First-principles data

Mn2SbP2 (P63/mmc, No. 194)
functional: rev-vdW-DF2
total magnetic moment per atom: 0.79 μ_B/atom

TiTaO4 (Cmmm, No. 65)
functional: revPBE
total magnetic moment per atom: 0.11 μ_B/atom